[DFT-r2SCAN] Sc3RuAg2 (P4/mmm, #123), (110) surface, 6.9 Å slab: density of states within about 0.2 eV of the Fermi level = 0.805 states/eV per atom
[DFT-PBEsol] Sc5Co4Pd (P4/mmm, #123), (110) surface, 6.5 Å slab: density of states within about 0.2 eV of the Fermi level = 0.927 states/eV per atom
[DFT-r2SCAN] Ti2Zn5Si (Pbam, #55), (100) surface, 13.7 Å slab: density of states within about 0.2 eV of the Fermi level = 0.520 states/eV per atom
[OFR2] Cu4Al3 (R3m): density of states within about 0.2 eV of the Fermi level = 0.229 states/eV per atom
[DFT-PBEsol] Ni3Sn-type La3Al (P63/mmc), (0001) surface, 13.4 Å film (remark: doubtful): density of states within about 0.2 eV of the Fermi level = 1.145 states/eV per atom
[DFT (LDA)] CaZrIr2Al (I-4m2, #119), (100) surface, 8.4 Å slab: density of states within about 0.2 eV of the Fermi level = 0.513 states/eV per atom
[HISS] LaIrAs2, (11-20) film, about 10 Å thick (on the ordered crystal's own axes): density of states within about 0.2 eV of the Fermi level = 0.248 states/eV per atom
[DFT (LDA)] Ta2WMo (P4/mmm): density of states within about 0.2 eV of the Fermi level = 0.679 states/eV per atom, mean Fermi velocity = 6.678 10⁵ m/s
[DFT-r2SCAN] Hf2CrN3 (Immm), (001) surface, 4.6 Å film (remark: doubtful): density of states within about 0.2 eV of the Fermi level = 0.331 states/eV per atom, spin polarisation near the Fermi level = 60.30 %
[DFT-HSE06] Y3Te2Se (I4/mmm, #139), (110) surface, 11.8 Å slab: density of states within about 0.2 eV of the Fermi level = 0.394 states/eV per atom
[DFT-r2SCAN] Zr2Sn (I4/mcm, #140), (101) surface, 8.7 Å slab: density of states within about 0.2 eV of the Fermi level = 0.774 states/eV per atom
[HISS] Ti5PtZn2 (I4/mmm, #139), (100) surface, 7.6 Å slab: density of states within about 0.2 eV of the Fermi level = 0.824 states/eV per atom
[DFT-PBEsol] MgCu5 (C2/m), (110) surface, 10.0 Å film: density of states within about 0.2 eV of the Fermi level = 0.348 states/eV per atom
[DFT-HSE06] MoPd2 (Cmcm, #63), (110) surface, 8.3 Å slab: density of states within about 0.2 eV of the Fermi level = 0.652 states/eV per atom
[r2SCAN+rVV10] W4C3 (R-3m), (11-20) surface, 7.5 Å film: density of states within about 0.2 eV of the Fermi level = 0.439 states/eV per atom
[DFT-r2SCAN] Ti2InN (R-3m, #166), (11-20) surface, 4.6 Å slab: density of states within about 0.2 eV of the Fermi level = 0.502 states/eV per atom